First-principles data

- tetragonal Al2ZnY3 (P4/mmm, no. 123): HSE06 density of states within about 0.4 eV of the Fermi level 0.395 states/eV per atom
- Ti2TaAl9 (Fmmm): BEEF-vdW density of states within about 0.4 eV of the Fermi level 0.361 states/eV per atom
- cubic Ni3CoSi8 (Pm-3m, no. 221), uniaxial strain ∥ [110]: -2.25%, transverse dimensions constant: HSE06 density of states within about 0.4 eV of the Fermi level 0.101 states/eV per atom
- CsKO2Cl (Cm): HSEsol+SOC (remark: doubtful: the average over energy may be far from the value at the Fermi level itself, and can even change the other way) density of states within about 0.4 eV of the Fermi level 0.506 states/eV per atom